Relaxed structures from a DFT study of an As vacancy near the interface of pseudomorphic Al0.25Ga0.75As on GaAs(001)

They can include metastable forms and reference structures, such as a clean host or a free molecule. Learned potentials proposed many of the starting structures, and made any amorphous part.

A periodic cell (Al24As191Ga168, net moment 1 μB), relaxed in HSE06:
383
Lattice="11.3359 11.3359 0 -11.3359 11.3359 0 0 0 34.0223" pbc="T T T"
As -1.406 4.25 0.698
As -4.243 7.08 0.703
As 1.425 7.083 0.699
As -7.076 9.92 0.698
As -1.406 9.918 0.703
As 4.265 9.921 0.701
As -9.913 12.751 0.698
As -4.246 12.753 0.7
As 1.432 12.753 0.711
As 7.094 12.75 0.7
As -7.076 15.589 0.699
As -1.407 15.592 0.703
As 4.264 15.586 0.704
As -4.243 18.423 0.702
As 1.424 18.42 0.7
As -1.406 21.257 0.698
Ga 0.01 2.834 2.121
Ga -2.821 5.663 2.124
Ga 2.843 5.669 2.122
Ga -5.659 8.501 2.12
Ga 0.012 8.499 2.124
Ga 5.682 8.507 2.127
Ga -8.492 11.337 2.12
Ga -2.825 11.337 2.12
Ga 2.859 11.337 2.132
Ga 8.518 11.339 2.123
Ga -5.661 14.172 2.122
Ga 0.011 14.175 2.125
Ga 5.683 14.168 2.125
Ga -2.822 17.011 2.126
Ga 2.844 17.004 2.121
Ga 0.011 19.842 2.122
As -1.4 1.415 3.543
As -4.232 4.242 3.545
As 1.429 4.25 3.539
As -7.073 7.082 3.539
As -1.4 7.075 3.543
As 4.262 7.088 3.538
As -9.907 9.921 3.54
As -4.242 9.918 3.537
As 1.429 9.921 3.539
As 7.105 9.923 3.546
As -7.076 12.753 3.539
As -1.41 12.756 3.538
As -4.243 15.592 3.538
As 1.43 15.592 3.545
As -1.402 18.428 3.546
As 4.288 12.746 3.558
Ga -2.822 8.497 4.95
Ga -2.811 2.828 4.971
Ga -5.654 5.662 4.952
Ga 0.017 5.658 4.969
Ga -8.49 8.502 4.958
Ga 2.849 8.507 4.957
Ga -11.311 11.343 4.966
Ga -5.657 11.336 4.956
Ga 0.009 11.338 4.952
Ga 5.722 11.342 4.993
Ga -8.494 14.168 4.962
Ga -2.829 14.173 4.957
Ga 2.851 14.165 4.952
Ga -5.657 17.009 4.958
Ga 0.016 17.015 4.967
Ga -2.813 19.85 4.97
As -1.389 4.23 6.395
As 4.258 4.258 6.373
As -4.234 7.075 6.368
As 1.431 7.089 6.376
As -7.071 9.916 6.373
As -1.412 9.922 6.365
As 4.27 9.926 6.375
As 7.168 12.737 6.436
As -9.902 12.755 6.391
As -4.252 12.761 6.375
As 1.425 12.756 6.368
As -1.409 15.592 6.371
As 4.274 15.571 6.369
As -4.236 18.428 6.374
As 1.433 18.432 6.391
As -1.385 21.264 6.393
Ga 0.022 2.82 7.843
Ga -2.816 5.657 7.784
Ga 2.851 5.674 7.798
Ga -5.655 8.491 7.78
Ga 0.007 8.509 7.781
Ga 5.695 8.519 7.791
Ga -8.476 11.333 7.803
Ga -2.833 11.337 7.78
Ga 2.845 11.341 7.784
Ga -5.677 14.176 7.801
Ga 0.003 14.169 7.786
Ga 5.698 14.16 7.79
Ga -2.823 17.009 7.791
Ga 2.849 16.984 7.779
Ga 0.021 19.86 7.824
Ga 8.633 11.35 7.902
As -4.208 4.223 9.212
As 1.448 4.246 9.227
As -1.415 7.094 9.199
As 4.268 7.104 9.201
As -9.878 9.932 9.247
As -4.252 9.921 9.195
As 1.42 9.929 9.198
As 7.119 9.93 9.218
As -7.109 12.776 9.229
As -1.421 12.756 9.2
As 4.264 12.753 9.203
As -4.248 15.595 9.203
As 1.422 15.583 9.202
As -1.403 18.422 9.21
As 4.285 18.378 9.186
As -1.196 1.353 9.401
Ga 0.038 5.698 10.591
Ga 5.674 5.682 10.615
Ga -8.462 8.461 10.586
Ga -2.837 8.511 10.612
Ga 2.844 8.519 10.611
Ga -5.687 11.335 10.599
Ga -0.002 11.342 10.613
Ga 5.68 11.337 10.62
Ga 8.55 14.112 10.605
Ga -2.845 14.166 10.619
Ga 2.838 14.166 10.615
Ga 0.008 17.001 10.627
Ga 5.692 16.974 10.616
Ga -2.8 19.853 10.628
Ga 2.734 2.75 10.74
Ga -10.929 11.355 11.009
As -1.442 4.304 11.993
As 4.24 4.258 12.013
As -4.28 7.113 12.025
As 1.417 7.115 12.032
As -7.138 9.944 12.002
As -1.427 9.932 12.03
As 4.258 9.927 12.038
As -4.28 12.758 12.027
As 1.414 12.755 12.033
As 7.093 12.755 12.039
As -1.423 15.581 12.031
As 4.251 15.583 12.035
As -4.237 18.433 12.036
As 1.414 18.428 12.034
As -1.368 21.262 12.051
Ga -8.914 11.379 13.023
Ga 2.857 5.7 13.413
Ga -5.72 8.536 13.441
Ga -0.008 8.524 13.447
Ga 5.674 8.505 13.449
Ga -2.858 11.349 13.436
Ga 2.832 11.341 13.448
Ga 8.498 11.307 13.425
Ga -5.737 14.152 13.443
Ga -0.01 14.167 13.45
Ga 5.664 14.168 13.448
Ga -2.862 16.975 13.448
Ga 2.819 17.002 13.441
Ga -2.87 5.712 13.46
Ga -0.041 19.798 13.486
Ga -0.22 3.084 13.662
As -7.299 12.688 14.656
As -4.287 9.936 14.847
As 1.396 21.267 14.809
As -4.262 4.26 14.864
As 1.452 4.299 14.883
As -1.436 7.114 14.865
As 4.25 7.094 14.869
As 1.411 9.93 14.868
As 7.086 9.918 14.874
As 9.906 12.722 14.876
As -1.435 12.753 14.862
As 4.248 12.755 14.869
As -4.291 15.558 14.855
As 1.409 15.582 14.866
As -1.45 18.375 14.882
As 4.232 18.425 14.857
Ga -5.801 11.354 16.164
Ga -8.5 14.116 16.244
Ga -2.853 2.852 16.293
Ga -0.029 5.705 16.296
Ga 5.657 5.656 16.276
Ga -2.87 8.527 16.279
Ga 2.829 8.512 16.279
Ga -0.015 11.344 16.279
Ga 5.662 11.335 16.281
Ga -2.866 14.161 16.276
Ga 2.825 14.17 16.283
Ga -0.017 16.982 16.29
Ga 5.649 17.016 16.28
Ga -2.844 19.821 16.286
Ga 2.808 19.856 16.251
Ga 0.018 22.641 16.285
As -4.335 12.737 17.631
As 1.401 1.416 17.696
As 4.226 4.232 17.672
As -1.425 4.26 17.703
As -4.269 7.094 17.695
As 1.409 7.099 17.703
As 7.067 7.075 17.701
As -7.116 9.929 17.674
As -1.439 9.929 17.692
As 4.245 9.922 17.703
As 9.906 9.915 17.696
As 1.404 12.754 17.7
As 7.077 12.753 17.701
As -1.441 15.57 17.701
As 4.239 15.593 17.697
As 1.398 18.427 17.681
Ga -0.01 2.833 19.118
Ga -2.851 5.679 19.117
Ga 2.819 5.654 19.103
Ga -5.692 8.516 19.101
Ga -0.022 8.514 19.116
Ga 5.656 8.496 19.117
Ga -8.519 11.334 19.114
Ga -2.892 11.343 19.077
Ga 2.823 11.339 19.115
Ga 8.495 11.333 19.118
Ga -5.689 14.163 19.098
Ga -0.02 14.164 19.118
Ga 5.657 14.178 19.116
Ga -2.848 16.997 19.117
Ga 2.816 17.014 19.107
Ga -0.011 19.834 19.114
As 1.404 4.252 20.537
As -1.428 7.088 20.536
As 4.236 7.074 20.528
As -4.274 9.924 20.527
As 1.403 9.924 20.534
As 7.073 9.918 20.535
As -1.454 12.743 20.514
As -7.098 12.751 20.532
As 4.244 12.755 20.534
As 9.91 12.752 20.537
As -4.273 15.579 20.527
As 1.401 15.591 20.529
As 7.074 15.593 20.537
As -1.428 18.416 20.534
As 4.237 18.427 20.527
As 1.402 21.255 20.536
Al 5.655 5.663 21.947
Ga -2.85 8.509 21.948
Ga 2.821 8.498 21.948
Al -0.026 11.339 21.939
Ga -2.85 14.167 21.947
Ga 2.822 14.175 21.948
Al 5.655 17.012 21.947
Ga 2.825 2.832 21.954
Al -0.011 5.671 21.952
Ga 8.493 8.5 21.953
Al -5.683 11.339 21.951
Al 5.659 11.337 21.95
Al 11.327 11.336 21.954
Ga 8.492 14.173 21.954
Al -0.011 17.004 21.951
Ga 2.823 19.84 21.954
As 1.406 1.415 23.371
As -1.423 4.255 23.37
As 4.244 4.252 23.37
As -4.264 7.086 23.366
As 1.405 7.083 23.369
As 7.072 7.079 23.364
As -7.092 9.922 23.37
As -1.427 9.922 23.366
As 4.243 9.919 23.362
As 9.913 9.92 23.369
As -4.264 12.75 23.369
As 1.398 12.751 23.356
As 7.074 12.751 23.368
As -1.427 15.586 23.363
As 4.244 15.593 23.365
As 1.405 18.418 23.368
Ga -0.006 2.836 24.792
Ga -2.842 5.672 24.789
Ga 2.827 5.668 24.791
Ga -5.675 8.505 24.791
Ga -0.009 8.504 24.788
Ga 5.66 8.501 24.786
Ga -8.508 11.337 24.793
Ga -2.843 11.338 24.791
Ga 2.822 11.337 24.78
Ga 8.495 11.337 24.79
Ga -5.675 14.17 24.792
Ga -0.009 14.17 24.786
Ga 5.66 14.173 24.787
Ga -2.842 17.003 24.787
Ga 2.827 17.005 24.79
Ga -0.006 19.838 24.791
As 1.41 4.254 26.212
As -1.42 7.084 26.21
As 4.248 7.083 26.21
As -4.258 9.921 26.212
As 1.409 9.922 26.207
As 7.077 9.92 26.208
As -7.087 12.751 26.213
As -1.42 12.751 26.21
As 4.244 12.75 26.203
As 9.916 12.751 26.211
As -4.258 15.588 26.211
As 1.409 15.588 26.208
As 7.077 15.59 26.209
As -1.421 18.417 26.209
As 4.248 18.419 26.211
As 1.41 21.256 26.212
Al -0.003 0.001 27.628
Ga -2.837 2.836 27.627
Ga 2.832 2.836 27.63
Al -5.671 5.669 27.628
Al -0.003 5.671 27.629
Al 5.666 5.669 27.628
Ga -8.504 8.503 27.63
Ga -2.836 8.504 27.63
Ga 2.831 8.504 27.626
Ga 8.499 8.502 27.626
Al -5.669 11.338 27.631
Al -0.003 11.338 27.628
Al 5.663 11.338 27.624
Ga -2.836 14.171 27.629
Ga 2.83 14.17 27.626
Al -0.003 17.004 27.627
As 1.415 1.415 29.045
As -1.416 4.254 29.044
As 4.253 4.254 29.046
As -4.254 7.083 29.046
As 1.415 7.085 29.045
As 7.082 7.083 29.045
As -7.083 9.92 29.046
As -1.414 9.922 29.046
As 4.252 9.922 29.043
As 9.92 9.92 29.043
As -4.251 12.751 29.048
As 1.415 12.751 29.045
As 7.08 12.751 29.042
As -1.414 15.588 29.046
As 4.252 15.588 29.043
As 1.414 18.417 29.045
Ga 0.001 2.836 30.466
Ga -2.832 5.669 30.467
Ga 2.836 5.67 30.467
Ga -5.666 8.502 30.469
Ga 0.003 8.505 30.469
Ga 5.67 8.504 30.465
Ga -8.5 11.337 30.467
Ga -2.829 11.338 30.471
Ga 2.836 11.337 30.467
Ga 8.503 11.337 30.464
Ga -5.665 14.172 30.468
Ga 0.003 14.171 30.469
Ga 5.669 14.171 30.466
Ga -2.832 17.005 30.467
Ga 2.836 17.004 30.467
Ga 0.001 19.839 30.465
As -1.411 1.414 31.885
As -4.25 4.252 31.887
As 1.419 4.254 31.886
As -7.078 7.081 31.889
As -1.411 7.083 31.888
As 4.258 7.084 31.888
As -9.918 9.921 31.886
As -4.248 9.92 31.89
As 1.42 9.923 31.89
As 7.087 9.922 31.886
As -7.079 12.751 31.887
As -1.407 12.751 31.894
As 4.258 12.751 31.888
As -4.249 15.591 31.89
As 1.42 15.589 31.89
As -1.411 18.419 31.887
Ga -2.828 2.834 33.303
Al -5.661 5.667 33.307
Al 0.006 5.669 33.305
Ga -8.496 8.503 33.304
Ga -2.827 8.501 33.307
Ga 2.842 8.504 33.306
Al -11.33 11.338 33.303
Al -5.662 11.337 33.306
Al 0.012 11.338 33.315
Al 5.676 11.338 33.305
Ga -8.496 14.172 33.304
Ga -2.827 14.173 33.308
Ga 2.842 14.171 33.308
Al -5.661 17.007 33.308
Al 0.006 17.006 33.306
Ga -2.828 19.84 33.304

A periodic cell (Al24As191Ga168, charge -1), relaxed in HSE06:
383
Lattice="11.3359 11.3359 0 -11.3359 11.3359 0 0 0 34.0223" pbc="T T T"
As 1.415 1.416 0.704
As -1.414 4.251 0.704
As 4.25 4.254 0.705
As -4.253 7.084 0.713
As 1.416 7.083 0.706
As 7.083 7.084 0.709
As -7.085 9.922 0.704
As -1.418 9.921 0.713
As 4.256 9.918 0.709
As 7.088 12.75 0.706
As -4.258 12.754 0.706
As 1.415 12.752 0.724
As -1.419 15.592 0.709
As 4.255 15.589 0.713
As 1.415 18.42 0.706
As -1.413 21.256 0.704
Ga 0 2.833 2.131
Ga -2.83 5.665 2.133
Ga 2.832 5.667 2.132
Ga -5.672 8.506 2.133
Ga 0.001 8.499 2.134
Ga 5.671 8.501 2.139
Ga -8.503 11.338 2.131
Ga -2.842 11.338 2.134
Ga 2.848 11.335 2.142
Ga 8.51 11.338 2.133
Ga -5.677 14.169 2.133
Ga -0.015 14.172 2.142
Ga 5.676 14.168 2.134
Ga -2.837 17.005 2.139
Ga 2.832 17.008 2.134
Ga 0.002 19.84 2.132
As 1.414 9.924 3.549
As 1.418 15.584 3.549
As -1.408 1.414 3.554
As -4.241 4.244 3.554
As 1.415 4.25 3.55
As -7.089 7.092 3.554
As -1.412 7.078 3.554
As 4.248 7.083 3.553
As -9.919 9.922 3.55
As -4.263 9.928 3.554
As 7.097 9.918 3.552
As 4.282 12.741 3.564
As -7.093 12.755 3.554
As -1.447 12.764 3.563
As -4.265 15.59 3.552
As -1.414 18.423 3.553
Ga -2.819 2.831 4.986
Ga 2.82 2.83 4.983
Ga -5.666 5.667 4.959
Ga 0.003 5.659 4.984
Ga 5.658 5.663 4.983
Ga -8.505 8.512 4.983
Ga -2.837 8.504 4.958
Ga 2.835 8.508 4.969
Ga -11.322 11.341 4.984
Ga -5.683 11.34 4.987
Ga -0.01 11.347 4.959
Ga 5.719 11.34 5.005
Ga -2.886 14.167 5.003
Ga 2.844 14.16 4.958
Ga -0.001 16.999 4.971
Ga -2.824 19.844 4.982
As 1.417 1.418 6.413
As -1.4 4.231 6.411
As 4.228 4.254 6.402
As -4.251 7.086 6.372
As 1.411 7.099 6.387
As 7.085 7.086 6.384
As -7.103 9.939 6.411
As -1.44 9.945 6.369
As 4.263 9.925 6.381
As 7.171 12.728 6.447
As -4.337 12.779 6.447
As 1.417 12.754 6.375
As -1.43 15.581 6.381
As 4.273 15.561 6.369
As 1.423 18.408 6.387
As -1.394 21.252 6.402
Ga -2.83 5.671 7.791
Ga 2.831 5.687 7.818
Ga -5.672 8.5 7.791
Ga -0.011 8.539 7.78
Ga 5.688 8.521 7.803
Ga -2.872 11.348 7.797
Ga 2.843 11.345 7.795
Ga -0.01 14.162 7.795
Ga 5.705 14.159 7.797
Ga -2.855 16.985 7.803
Ga 2.845 16.968 7.78
Ga 0.003 19.82 7.818
Ga 0.005 2.815 7.874
Ga 8.646 11.349 7.926
Ga -8.508 11.356 7.874
Ga -5.813 14.157 7.926
As -4.194 4.213 9.214
As 1.391 4.303 9.235
As 4.255 7.115 9.212
As -1.458 7.156 9.181
As 1.416 9.937 9.205
As 7.12 9.925 9.225
As -4.309 9.958 9.214
As -1.44 12.756 9.208
As 4.273 12.751 9.208
As -4.287 15.582 9.225
As 1.418 15.57 9.205
As -1.422 18.391 9.212
As 4.291 18.351 9.181
As 1.442 21.204 9.236
As -1.173 1.323 9.434
As -7.329 12.848 9.434
Ga -2.734 2.805 10.621
Ga -5.627 5.626 10.618
Ga -0.045 5.749 10.581
Ga 5.645 5.68 10.631
Ga -2.876 8.545 10.618
Ga 2.833 8.525 10.631
Ga -0.011 11.347 10.619
Ga 5.702 11.348 10.634
Ga -5.769 11.366 10.621
Ga -2.869 14.159 10.634
Ga 2.845 14.16 10.619
Ga 0 16.981 10.631
Ga -2.811 19.827 10.631
Ga 2.879 19.758 10.581
Ga 2.397 2.937 11.05
Ga -10.899 11.234 11.05
As -1.381 4.294 12.014
As -4.251 7.085 12.028
As 1.416 7.109 12.036
As 7.085 7.085 12.044
As -7.121 9.877 12.014
As -1.434 9.938 12.034
As 4.267 9.938 12.037
As -4.306 12.754 12.036
As 1.417 12.753 12.036
As 7.139 12.753 12.036
As -1.434 15.569 12.037
As 4.267 15.569 12.034
As 1.417 18.397 12.036
As 4.215 4.294 12.058
As -1.382 21.212 12.058
Ga 0.438 2.937 13.021
Ga -8.941 11.234 13.021
Ga -2.811 5.68 13.441
Ga -5.692 8.491 13.441
Ga 0 8.526 13.441
Ga -2.869 11.348 13.438
Ga 5.702 14.159 13.438
Ga 2.832 16.981 13.441
Ga 2.878 5.749 13.491
Ga 5.709 8.545 13.454
Ga 2.844 11.347 13.453
Ga 8.602 11.366 13.451
Ga -5.769 14.141 13.451
Ga -0.011 14.16 13.453
Ga -2.876 16.962 13.454
Ga -0.045 19.758 13.491
As -1.173 1.512 14.637
As -7.33 12.659 14.638
As -4.216 4.246 14.847
As 1.443 4.303 14.836
As -4.287 9.925 14.847
As 1.391 21.204 14.836
As -1.422 7.116 14.86
As 4.291 7.156 14.89
As 1.418 9.937 14.867
As 7.142 9.957 14.858
As -1.44 12.751 14.864
As 4.273 12.756 14.864
As -4.308 15.549 14.858
As 1.415 15.57 14.867
As -1.458 18.351 14.89
As 4.255 18.392 14.86
Ga -2.69 2.821 16.146
Ga -5.813 11.35 16.145
Ga 0.004 0.02 16.197
Ga -8.507 14.151 16.198
Ga -5.648 5.649 16.268
Ga 0.002 5.687 16.253
Ga 5.663 5.671 16.28
Ga -2.855 8.521 16.269
Ga 2.845 8.538 16.293
Ga -0.01 11.345 16.276
Ga 5.705 11.347 16.274
Ga -2.872 14.16 16.275
Ga 2.843 14.162 16.277
Ga -0.012 16.968 16.291
Ga -2.831 19.836 16.282
Ga 2.83 19.82 16.254
As -4.338 12.727 17.625
As 7.169 12.779 17.625
As 1.416 1.417 17.658
As 4.233 4.233 17.66
As -1.394 4.255 17.669
As -4.252 7.085 17.687
As 1.421 7.098 17.684
As 7.084 7.085 17.7
As -7.108 9.918 17.669
As -1.429 9.926 17.69
As 4.273 9.946 17.702
As 9.937 9.94 17.66
As 1.416 12.753 17.697
As -1.439 15.562 17.703
As 4.263 15.582 17.69
As 1.41 18.407 17.684
Ga 0.014 2.83 19.087
Ga -2.825 5.663 19.089
Ga 2.83 5.659 19.088
Ga -5.679 8.508 19.088
Ga -0.002 8.508 19.102
Ga 5.67 8.504 19.113
Ga -8.517 11.341 19.088
Ga -2.887 11.34 19.067
Ga 2.844 11.347 19.113
Ga 8.517 11.34 19.085
Ga -5.684 14.167 19.085
Ga -0.011 14.159 19.113
Ga 5.719 14.167 19.067
Ga -2.837 17.003 19.113
Ga 2.834 16.999 19.102
Ga 0.003 19.848 19.087
As -1.407 1.418 20.52
As -4.241 4.255 20.522
As 1.415 4.251 20.524
As -7.087 7.086 20.521
As -1.413 7.082 20.521
As 4.248 7.077 20.52
As -9.922 9.923 20.524
As -4.266 9.919 20.522
As 1.417 9.926 20.526
As 7.094 9.93 20.52
As -7.092 12.749 20.52
As -1.448 12.739 20.51
As 4.283 12.764 20.51
As -4.265 15.58 20.52
As 1.413 15.584 20.526
As -1.411 18.427 20.52
Al 0 0.002 21.941
Ga -2.826 2.833 21.939
Ga 2.833 2.833 21.941
Al -5.666 5.67 21.933
Al 0.001 5.667 21.94
Al 5.664 5.665 21.939
Ga -8.504 8.504 21.94
Ga -2.837 8.501 21.934
Ga 2.832 8.499 21.939
Ga 8.506 8.506 21.939
Al -5.677 11.337 21.939
Al -0.015 11.336 21.93
Al 5.676 11.338 21.938
Ga -2.843 14.168 21.938
Ga 2.848 14.172 21.931
Al 0.001 17.008 21.938
As 1.415 12.751 23.344
As 1.414 1.415 23.364
As -1.413 4.254 23.363
As 4.251 4.252 23.363
As -4.254 7.083 23.359
As 1.414 7.083 23.362
As 7.083 7.083 23.355
As -7.086 9.921 23.364
As -1.419 9.919 23.359
As 4.255 9.922 23.355
As 9.922 9.923 23.364
As -4.259 12.749 23.362
As 7.087 12.753 23.361
As -1.418 15.589 23.354
As 4.257 15.593 23.359
As 1.415 18.42 23.362
Ga 0 2.835 24.786
Ga -2.835 5.669 24.782
Ga 2.833 5.668 24.784
Ga -5.668 8.502 24.782
Ga -0.002 8.502 24.782
Ga 5.668 8.503 24.779
Ga -8.503 11.336 24.786
Ga -2.836 11.335 24.781
Ga 2.83 11.336 24.773
Ga 8.503 11.337 24.784
Ga -5.67 14.17 24.784
Ga 0.003 14.171 24.773
Ga 5.669 14.171 24.781
Ga -2.835 17.004 24.779
Ga 2.835 17.005 24.782
Ga 0 19.839 24.784
As -1.415 1.416 26.21
As -4.254 4.254 26.208
As 1.414 4.254 26.21
As -7.083 7.083 26.208
As -1.416 7.084 26.208
As 4.253 7.085 26.206
As -9.922 9.921 26.21
As -4.253 9.921 26.208
As 1.414 9.923 26.203
As 7.081 9.921 26.206
As -7.083 12.751 26.21
As -1.413 12.752 26.201
As 4.25 12.751 26.201
As -4.253 15.59 26.206
As 1.414 15.588 26.203
As -1.416 18.418 26.206
Al -0.001 0 27.627
Ga -2.836 2.835 27.627
Ga 2.834 2.835 27.627
Al -5.669 5.668 27.627
Al -0.001 5.67 27.627
Al 5.668 5.669 27.624
Ga -8.502 8.502 27.627
Ga -2.834 8.503 27.627
Ga 2.833 8.504 27.624
Ga 8.501 8.502 27.623
Al -5.667 11.336 27.627
Al 0 11.337 27.623
Al 5.665 11.337 27.623
Ga -2.832 14.17 27.623
Ga 2.833 14.169 27.623
Al 0 17.003 27.624
As 1.415 1.415 29.045
As -1.416 4.254 29.046
As 4.254 4.254 29.044
As -4.254 7.083 29.046
As 1.414 7.086 29.045
As 7.082 7.083 29.044
As -7.082 9.92 29.046
As -1.414 9.923 29.045
As 4.252 9.923 29.045
As 9.92 9.92 29.044
As -4.25 12.751 29.045
As 1.414 12.751 29.045
As 7.079 12.751 29.045
As -1.414 15.588 29.045
As 4.251 15.588 29.045
As 1.414 18.417 29.045
Ga -0.001 2.835 30.468
Ga -2.835 5.669 30.47
Ga 2.834 5.669 30.467
Ga -5.668 8.502 30.471
Ga 0 8.504 30.47
Ga 5.668 8.503 30.467
Ga -8.502 11.336 30.467
Ga -2.832 11.337 30.471
Ga 2.833 11.337 30.471
Ga 8.5 11.336 30.467
Ga -5.667 14.171 30.467
Ga 0 14.169 30.471
Ga 5.665 14.17 30.471
Ga -2.834 17.004 30.467
Ga 2.833 17.003 30.47
Ga -0.001 19.837 30.467
As -1.415 1.414 31.888
As -4.254 4.254 31.892
As 1.414 4.254 31.889
As -7.082 7.082 31.893
As -1.416 7.085 31.892
As 4.254 7.084 31.89
As -9.921 9.921 31.889
As -4.253 9.921 31.892
As 1.415 9.923 31.895
As 7.082 9.921 31.89
As -7.083 12.752 31.889
As -1.412 12.751 31.897
As 4.25 12.752 31.897
As -4.254 15.59 31.89
As 1.414 15.588 31.895
As -1.416 18.419 31.89
Al 0.001 0 33.309
Ga -2.833 2.833 33.309
Ga 2.833 2.835 33.308
Al -5.668 5.668 33.316
Al 0 5.668 33.31
Al 5.668 5.669 33.312
Ga -8.503 8.503 33.31
Ga -2.835 8.503 33.315
Ga 2.835 8.502 33.312
Ga 8.502 8.502 33.312
Al -5.669 11.337 33.31
Al 0.003 11.336 33.322
Al 5.669 11.335 33.313
Ga -2.836 14.171 33.313
Ga 2.83 14.171 33.321
Al -0.002 17.005 33.313
